DFT results

gaseous BeBr, name: beryllium monobromide / binary-encounter-Bethe (BEB) theory on Hartree-Fock orbitals with an ωB97M-V threshold (remark: not checked against measurements) / 70 eV total electron ionisation (EI) cross-section: 6.21 Å² / 100 eV total electron ionisation (EI) cross-section: 5.69 Å² / 200 eV total electron ionisation (EI) cross-section: 4.15 Å² / 500 eV total electron ionisation (EI) cross-section: 2.29 Å² / 1000 eV total electron ionisation (EI) cross-section: 1.35 Å²
gaseous Ga(OEt), name: ethoxogallium / binary-encounter-Bethe (BEB) theory on Hartree-Fock orbitals with an ωB97M-V threshold (remark: not checked against measurements) / 70 eV total electron ionisation (EI) cross-section: 9.90 Å² / 100 eV total electron ionisation (EI) cross-section: 9.78 Å² / 200 eV total electron ionisation (EI) cross-section: 8.04 Å² / 500 eV total electron ionisation (EI) cross-section: 4.97 Å² / 1000 eV total electron ionisation (EI) cross-section: 3.11 Å²
gaseous Si(allyl)(OMe)3, name: (allyl)trimethoxysilane / binary-encounter-Bethe (BEB) theory on Hartree-Fock orbitals with an ωB97M-V threshold (remark: not checked against measurements) / 70 eV total electron ionisation (EI) cross-section: 21.8 Å² / 100 eV total electron ionisation (EI) cross-section: 21.7 Å² / 200 eV total electron ionisation (EI) cross-section: 17.7 Å² / 500 eV total electron ionisation (EI) cross-section: 10.6 Å² / 1000 eV total electron ionisation (EI) cross-section: 6.50 Å²
gaseous AlHEt2, name: diethylhydridoaluminium / binary-encounter-Bethe (BEB) theory on Hartree-Fock orbitals with an ωB97M-V threshold (remark: not checked against measurements) / 70 eV total electron ionisation (EI) cross-section: 14.9 Å² / 100 eV total electron ionisation (EI) cross-section: 14.3 Å² / 200 eV total electron ionisation (EI) cross-section: 11.0 Å² / 500 eV total electron ionisation (EI) cross-section: 6.30 Å² / 1000 eV total electron ionisation (EI) cross-section: 3.78 Å²
gaseous SiH3(StBu), name: (tert-butanethiolato)silane / binary-encounter-Bethe (BEB) theory on Hartree-Fock orbitals with an ωB97M-V threshold (remark: not checked against measurements) / 70 eV total electron ionisation (EI) cross-section: 18.2 Å² / 100 eV total electron ionisation (EI) cross-section: 17.4 Å² / 200 eV total electron ionisation (EI) cross-section: 13.5 Å² / 500 eV total electron ionisation (EI) cross-section: 7.71 Å² / 1000 eV total electron ionisation (EI) cross-section: 4.62 Å²
gaseous GaCl3(PMe3), name: trichloro(trimethylphosphine)gallium / binary-encounter-Bethe (BEB) theory on Hartree-Fock orbitals with an ωB97M-V threshold (remark: not checked against measurements) / 70 eV total electron ionisation (EI) cross-section: 23.1 Å² / 100 eV total electron ionisation (EI) cross-section: 22.4 Å² / 200 eV total electron ionisation (EI) cross-section: 17.6 Å² / 500 eV total electron ionisation (EI) cross-section: 10.4 Å² / 1000 eV total electron ionisation (EI) cross-section: 6.33 Å²
gaseous Ge(OEt)2, name: diethoxogermanium / binary-encounter-Bethe (BEB) theory on Hartree-Fock orbitals with an ωB97M-V threshold (remark: not checked against measurements) / 70 eV total electron ionisation (EI) cross-section: 16.5 Å² / 100 eV total electron ionisation (EI) cross-section: 16.3 Å² / 200 eV total electron ionisation (EI) cross-section: 13.2 Å² / 500 eV total electron ionisation (EI) cross-section: 7.82 Å² / 1000 eV total electron ionisation (EI) cross-section: 4.76 Å²
gaseous MoSCl3, name: trichlorosulfidomolybdenum / binary-encounter-Bethe (BEB) theory on Hartree-Fock orbitals with an ωB97M-V threshold (remark: not checked against measurements; Hartree-Fock's electronic state may differ from DFT's) / 70 eV total electron ionisation (EI) cross-section: 15.9 Å² / 100 eV total electron ionisation (EI) cross-section: 15.4 Å² / 200 eV total electron ionisation (EI) cross-section: 12.1 Å² / 500 eV total electron ionisation (EI) cross-section: 7.00 Å² / 1000 eV total electron ionisation (EI) cross-section: 4.22 Å²
gaseous SeCl(NMe2), name: chloro(dimethylamido)selenium / binary-encounter-Bethe (BEB) theory on Hartree-Fock orbitals with an ωB97M-V threshold (remark: not checked against measurements) / 70 eV total electron ionisation (EI) cross-section: 14.5 Å² / 100 eV total electron ionisation (EI) cross-section: 14.0 Å² / 200 eV total electron ionisation (EI) cross-section: 10.9 Å² / 500 eV total electron ionisation (EI) cross-section: 6.29 Å² / 1000 eV total electron ionisation (EI) cross-section: 3.79 Å²
gaseous ZnMe2(OMe2), name: (dimethyl ether)dimethylzinc / binary-encounter-Bethe (BEB) theory on Hartree-Fock orbitals with an ωB97M-V threshold (remark: not checked against measurements) / 70 eV total electron ionisation (EI) cross-section: 16.1 Å² / 100 eV total electron ionisation (EI) cross-section: 15.9 Å² / 200 eV total electron ionisation (EI) cross-section: 13.1 Å² / 500 eV total electron ionisation (EI) cross-section: 8.04 Å² / 1000 eV total electron ionisation (EI) cross-section: 5.01 Å²
gaseous TiCl2Br, name: bromodichlorotitanium / binary-encounter-Bethe (BEB) theory on Hartree-Fock orbitals with an ωB97M-V threshold (remark: not checked against measurements; its ionization threshold is unsure; Hartree-Fock's electronic state may differ from DFT's) / 70 eV total electron ionisation (EI) cross-section: 13.2 Å² / 100 eV total electron ionisation (EI) cross-section: 12.6 Å² / 200 eV total electron ionisation (EI) cross-section: 9.77 Å² / 500 eV total electron ionisation (EI) cross-section: 5.64 Å² / 1000 eV total electron ionisation (EI) cross-section: 3.40 Å²
gaseous VO(OH), name: hydroxooxovanadium / binary-encounter-Bethe (BEB) theory on Hartree-Fock orbitals with an ωB97M-V threshold (remark: not checked against measurements; Hartree-Fock's electronic state may differ from DFT's) / 70 eV total electron ionisation (EI) cross-section: 6.92 Å² / 100 eV total electron ionisation (EI) cross-section: 7.06 Å² / 200 eV total electron ionisation (EI) cross-section: 6.10 Å² / 500 eV total electron ionisation (EI) cross-section: 3.86 Å² / 1000 eV total electron ionisation (EI) cross-section: 2.41 Å²
gaseous WOCl4(SMe2), name: tetrachloro(dimethyl sulfide)oxotungsten / binary-encounter-Bethe (BEB) theory on Hartree-Fock orbitals with an ωB97M-V threshold (remark: not checked against measurements; Hartree-Fock's electronic state may differ from DFT's) / 70 eV total electron ionisation (EI) cross-section: 25.4 Å² / 100 eV total electron ionisation (EI) cross-section: 24.8 Å² / 200 eV total electron ionisation (EI) cross-section: 19.6 Å² / 500 eV total electron ionisation (EI) cross-section: 11.5 Å² / 1000 eV total electron ionisation (EI) cross-section: 6.96 Å²
gaseous InMe3(PH3), name: trimethyl(phosphine)indium / binary-encounter-Bethe (BEB) theory on Hartree-Fock orbitals with an ωB97M-V threshold (remark: not checked against measurements) / 70 eV total electron ionisation (EI) cross-section: 18.5 Å² / 100 eV total electron ionisation (EI) cross-section: 17.8 Å² / 200 eV total electron ionisation (EI) cross-section: 13.9 Å² / 500 eV total electron ionisation (EI) cross-section: 8.17 Å² / 1000 eV total electron ionisation (EI) cross-section: 4.97 Å²
gaseous Si(OMe)(OEt), name: ethoxo(methoxo)silicon / binary-encounter-Bethe (BEB) theory on Hartree-Fock orbitals with an ωB97M-V threshold (remark: not checked against measurements) / 70 eV total electron ionisation (EI) cross-section: 13.7 Å² / 100 eV total electron ionisation (EI) cross-section: 13.5 Å² / 200 eV total electron ionisation (EI) cross-section: 11.0 Å² / 500 eV total electron ionisation (EI) cross-section: 6.54 Å² / 1000 eV total electron ionisation (EI) cross-section: 3.99 Å²
gaseous SnMe3(dmp), name: (3-dimethylaminopropyl)trimethyltin / binary-encounter-Bethe (BEB) theory on Hartree-Fock orbitals with an ωB97M-V threshold (remark: not checked against measurements) / 70 eV total electron ionisation (EI) cross-section: 28.4 Å² / 100 eV total electron ionisation (EI) cross-section: 27.4 Å² / 200 eV total electron ionisation (EI) cross-section: 21.5 Å² / 500 eV total electron ionisation (EI) cross-section: 12.4 Å² / 1000 eV total electron ionisation (EI) cross-section: 7.50 Å²
gaseous MoHF2, name: difluorohydridomolybdenum / binary-encounter-Bethe (BEB) theory on Hartree-Fock orbitals with an ωB97M-V threshold (remark: not checked against measurements; Hartree-Fock's electronic state may differ from DFT's) / 70 eV total electron ionisation (EI) cross-section: 6.30 Å² / 100 eV total electron ionisation (EI) cross-section: 6.52 Å² / 200 eV total electron ionisation (EI) cross-section: 5.73 Å² / 500 eV total electron ionisation (EI) cross-section: 3.68 Å² / 1000 eV total electron ionisation (EI) cross-section: 2.31 Å²
gaseous Ir(PF3)2, name: bis(trifluorophosphine)iridium / binary-encounter-Bethe (BEB) theory on Hartree-Fock orbitals with an ωB97M-V threshold (remark: not checked against measurements; Hartree-Fock's electronic state may differ from DFT's) / 70 eV total electron ionisation (EI) cross-section: 15.2 Å² / 100 eV total electron ionisation (EI) cross-section: 15.8 Å² / 200 eV total electron ionisation (EI) cross-section: 13.9 Å² / 500 eV total electron ionisation (EI) cross-section: 8.97 Å² / 1000 eV total electron ionisation (EI) cross-section: 5.65 Å²
gaseous InH3(AsH3), name: (arsine)trihydridoindium / binary-encounter-Bethe (BEB) theory on Hartree-Fock orbitals with an ωB97M-V threshold (remark: not checked against measurements) / 70 eV total electron ionisation (EI) cross-section: 10.5 Å² / 100 eV total electron ionisation (EI) cross-section: 9.92 Å² / 200 eV total electron ionisation (EI) cross-section: 7.67 Å² / 500 eV total electron ionisation (EI) cross-section: 4.49 Å² / 1000 eV total electron ionisation (EI) cross-section: 2.74 Å²
gaseous AlI, name: aluminium monoiodide / binary-encounter-Bethe (BEB) theory on Hartree-Fock orbitals with an ωB97M-V threshold (remark: not checked against measurements) / 70 eV total electron ionisation (EI) cross-section: 8.97 Å² / 100 eV total electron ionisation (EI) cross-section: 7.98 Å² / 200 eV total electron ionisation (EI) cross-section: 5.58 Å² / 500 eV total electron ionisation (EI) cross-section: 2.98 Å² / 1000 eV total electron ionisation (EI) cross-section: 1.73 Å²
gaseous CBr2, name: dibromomethylene / binary-encounter-Bethe (BEB) theory on Hartree-Fock orbitals with an ωB97M-V threshold (remark: not checked against measurements) / 70 eV total electron ionisation (EI) cross-section: 9.52 Å² / 100 eV total electron ionisation (EI) cross-section: 8.99 Å² / 200 eV total electron ionisation (EI) cross-section: 6.82 Å² / 500 eV total electron ionisation (EI) cross-section: 3.86 Å² / 1000 eV total electron ionisation (EI) cross-section: 2.30 Å²
gaseous WCl4Br, name: bromotetrachlorotungsten / binary-encounter-Bethe (BEB) theory on Hartree-Fock orbitals with an ωB97M-V threshold (remark: not checked against measurements; its ionization threshold is unsure; Hartree-Fock's electronic state may differ from DFT's) / 70 eV total electron ionisation (EI) cross-section: 19.3 Å² / 100 eV total electron ionisation (EI) cross-section: 18.6 Å² / 200 eV total electron ionisation (EI) cross-section: 14.5 Å² / 500 eV total electron ionisation (EI) cross-section: 8.39 Å² / 1000 eV total electron ionisation (EI) cross-section: 5.05 Å²
gaseous SiEtCl, name: chloro(ethyl)silicon / binary-encounter-Bethe (BEB) theory on Hartree-Fock orbitals with an ωB97M-V threshold (remark: not checked against measurements) / 70 eV total electron ionisation (EI) cross-section: 12.1 Å² / 100 eV total electron ionisation (EI) cross-section: 11.5 Å² / 200 eV total electron ionisation (EI) cross-section: 8.79 Å² / 500 eV total electron ionisation (EI) cross-section: 5.00 Å² / 1000 eV total electron ionisation (EI) cross-section: 2.99 Å²
gaseous PH2(SiH3), name: (silyl)phosphine / binary-encounter-Bethe (BEB) theory on Hartree-Fock orbitals with an ωB97M-V threshold (remark: not checked against measurements) / 70 eV total electron ionisation (EI) cross-section: 8.75 Å² / 100 eV total electron ionisation (EI) cross-section: 8.09 Å² / 200 eV total electron ionisation (EI) cross-section: 5.94 Å² / 500 eV total electron ionisation (EI) cross-section: 3.28 Å² / 1000 eV total electron ionisation (EI) cross-section: 1.94 Å²
gaseous ScMe2(OH), name: hydroxodimethylscandium / binary-encounter-Bethe (BEB) theory on Hartree-Fock orbitals with an ωB97M-V threshold (remark: not checked against measurements; Hartree-Fock's electronic state may differ from DFT's) / 70 eV total electron ionisation (EI) cross-section: 11.9 Å² / 100 eV total electron ionisation (EI) cross-section: 11.6 Å² / 200 eV total electron ionisation (EI) cross-section: 9.25 Å² / 500 eV total electron ionisation (EI) cross-section: 5.47 Å² / 1000 eV total electron ionisation (EI) cross-section: 3.33 Å²
gaseous SbH2(OEt), name: ethoxodihydridoantimony / binary-encounter-Bethe (BEB) theory on Hartree-Fock orbitals with an ωB97M-V threshold (remark: not checked against measurements) / 70 eV total electron ionisation (EI) cross-section: 11.8 Å² / 100 eV total electron ionisation (EI) cross-section: 11.4 Å² / 200 eV total electron ionisation (EI) cross-section: 8.90 Å² / 500 eV total electron ionisation (EI) cross-section: 5.18 Å² / 1000 eV total electron ionisation (EI) cross-section: 3.12 Å²
gaseous SeS2, name: selenium disulfide / binary-encounter-Bethe (BEB) theory on Hartree-Fock orbitals with an ωB97M-V threshold (remark: not checked against measurements; its ionization threshold is unsure; spin-contaminated) / 70 eV total electron ionisation (EI) cross-section: 10.8 Å² / 100 eV total electron ionisation (EI) cross-section: 10.0 Å² / 200 eV total electron ionisation (EI) cross-section: 7.44 Å² / 500 eV total electron ionisation (EI) cross-section: 4.13 Å² / 1000 eV total electron ionisation (EI) cross-section: 2.45 Å²
gaseous thiophene / binary-encounter-Bethe (BEB) theory on Hartree-Fock orbitals with an ωB97M-V threshold (remark: not checked against measurements) / 70 eV total electron ionisation (EI) cross-section: 11.9 Å² / 100 eV total electron ionisation (EI) cross-section: 11.4 Å² / 200 eV total electron ionisation (EI) cross-section: 8.92 Å² / 500 eV total electron ionisation (EI) cross-section: 5.16 Å² / 1000 eV total electron ionisation (EI) cross-section: 3.11 Å²
gaseous SiF(NH2), name: amidofluorosilicon / binary-encounter-Bethe (BEB) theory on Hartree-Fock orbitals with an ωB97M-V threshold (remark: not checked against measurements) / 70 eV total electron ionisation (EI) cross-section: 6.24 Å² / 100 eV total electron ionisation (EI) cross-section: 6.18 Å² / 200 eV total electron ionisation (EI) cross-section: 5.06 Å² / 500 eV total electron ionisation (EI) cross-section: 3.06 Å² / 1000 eV total electron ionisation (EI) cross-section: 1.88 Å²
gaseous GaH2(OtBu), name: (tert-butoxo)dihydridogallium / binary-encounter-Bethe (BEB) theory on Hartree-Fock orbitals with an ωB97M-V threshold (remark: not checked against measurements) / 70 eV total electron ionisation (EI) cross-section: 15.4 Å² / 100 eV total electron ionisation (EI) cross-section: 15.2 Å² / 200 eV total electron ionisation (EI) cross-section: 12.4 Å² / 500 eV total electron ionisation (EI) cross-section: 7.54 Å² / 1000 eV total electron ionisation (EI) cross-section: 4.67 Å²
gaseous AlH3(NCMe), name: (acetonitrile)trihydridoaluminium / binary-encounter-Bethe (BEB) theory on Hartree-Fock orbitals with an ωB97M-V threshold (remark: not checked against measurements) / 70 eV total electron ionisation (EI) cross-section: 10.5 Å² / 100 eV total electron ionisation (EI) cross-section: 9.94 Å² / 200 eV total electron ionisation (EI) cross-section: 7.60 Å² / 500 eV total electron ionisation (EI) cross-section: 4.35 Å² / 1000 eV total electron ionisation (EI) cross-section: 2.61 Å²
gaseous SiCl3(Me-amd), name: trichloro(N,N'-dimethylacetamidinato)silane / binary-encounter-Bethe (BEB) theory on Hartree-Fock orbitals with an ωB97M-V threshold (remark: not checked against measurements) / 70 eV total electron ionisation (EI) cross-section: 25.0 Å² / 100 eV total electron ionisation (EI) cross-section: 24.4 Å² / 200 eV total electron ionisation (EI) cross-section: 19.3 Å² / 500 eV total electron ionisation (EI) cross-section: 11.2 Å² / 1000 eV total electron ionisation (EI) cross-section: 6.79 Å²